monoclinic HfO2 [P21/c], Sr on Hf's site next to interstitial H, charge 0, spin 1/2, about C1 symmetry by PBEsol on HSE06 geometries (remark: this charge is never the stable one) -> sum of H atomic spin populations 0.00 electrons, sum of Hf atomic spin populations -0.01 electrons, sum of O atomic spin populations 0.99 electrons, sum of Sr atomic spin populations 0.02 electrons
SiO2(101) (α-cristobalite, 4.9 single silanols/nm²), reaction Zr-O-H* + LaCp3 → Zr-O-La(C5H5)2* + CpH (next cycle's ligand exchange; following O-H* + ZrCl4 → O-ZrCl3* + HCl and then O-ZrCl3* + H2O → O-ZrCl2(OH)* + HCl and then O-ZrCl2(OH)* + H2O → O-ZrCl(OH)2* + HCl and then O-ZrCl(OH)2* + H2O → O-Zr(OH)3* + HCl; the grafted Zr is bonded to one O and one OH of the surface), 1.63 nm² surface cell by transition-state theory on r2SCAN+rVV10 (remark: this method missed its lab check on barriers; the products lie above the transition state) -> decadic logarithm of the unimolecular rate constant (s⁻¹) for reaction of the adsorbed complex at 100 °C 5.5, decadic logarithm of the unimolecular rate constant (s⁻¹) for reaction of the adsorbed complex at 200 °C 7.1, decadic logarithm of the unimolecular rate constant (s⁻¹) for reaction of the adsorbed complex at 300 °C 8.1, decadic logarithm of the unimolecular rate constant (s⁻¹) for reaction of the adsorbed complex at 400 °C 8.8
gaseous SnCl(NH2)2, name: diamidochlorotin by binary-encounter-Bethe (BEB) theory on G0W0 levels//ωB97X-D3(BJ) (remark: not checked against measurements) -> electron energy at the ionization cross section maximum 67 eV
ZnO(10-10) (wurtzite, clean surface), O atom (bonded to Mo) of intact adsorbed MoO2Cl2, coverage = 0.75/nm2 by HSE06 ΔSCF on r2SCAN+rVV10 geometries (remark: not checked against measurements; partly dissociated, with a bond stretched by over 18%; at best metastable, as a reacted form is lower; less sure, as electrons probably drifted into a level that the hole pulls down) -> O 1s core-electron binding energy shift (ΔCEBE) relative to O bound to Mo in an isolated MoO2Cl2 molecule -1.74 eV
otherwise uncovered Si0.5Ge0.5(001)-2×1, commensurate with the silicon lattice at −2.0% strain, reaction AlCl2* → AlCl* + Cl* (decomposition of an adsorbed fragment; the group's Cl moves to a surface Si atom that is two bonds from its site, and its Al atom bonds to a surface Si atom that is bonded to its site) at the two atoms of one dimer (Si-AlCl2 and Si-Cl), surface cell area 2.36 nm² by rev-vdW-DF2//r2SCAN+rVV10 (remark: not checked against measurements; one random arrangement of the alloy; the surface rearranged as it relaxed) -> net energy change on reaction, ΔE 0.11 eV, energy of reaction to the product, lowest-energy site found -0.07 eV
a-In–Ga–Zn–O with cation ratio In:Ga:Zn = 2:1:3, O atom (bonded to 1 In and 3 Zn; 2.74 Å from the defect) at an O vacancy holding two H (charge 0; as two H on metals; the missing O was bonded to 3 In and 1 Zn; nearest metals In at 2.0 Å, In at 2.1 Å, Zn at 2.5 Å, In at 2.6 Å and Zn at 3.2 Å) by HSE06 on r2SCAN geometries (remark: such values missed their lab check; a learned potential made the glass) -> electric quadrupole coupling constant C_Q of the O-17 nucleus -1.11 MHz
bare WC(0001), ending in W, ordered monolayer of the thiol C18H38S (R-SH → RS* + ½ H2, R = octadecyl) by r2SCAN+rVV10 on rev-vdW-DF2 geometries (remark: not checked against measurements; a small difference, which magnifies errors) -> energy change per molecule added on taking the packing density from 3.90 to 4.55 per nm² (negative if energy is released) -3.5 eV, energy change per molecule added on taking the packing density from 4.55 to 5.47 per nm² (negative if energy is released) -1.8 eV
inward diffusion of O at the Si-terminated (021) facet of C49-TiSi2, axes a < c < b, the most weakly bound atom of an adsorbed layer of 4.9 O atoms/nm² (4 per cell), with the others left on the surface, from its most stable site up to 2.37 Å deep to that 2.37 to 4.73 Å deep by r2SCAN+rVV10 + harmonic transition-state theory on rescaled rev-vdW-DF2 geometries and vibrations (remark: not checked against measurements; the real surface would probably be partly covered by its own adatoms) -> log₁₀ rate constant (s⁻¹) at 200 °C -7.8, log₁₀ rate constant (s⁻¹) at 300 °C -4.2, log₁₀ rate constant (s⁻¹) at 400 °C -1.7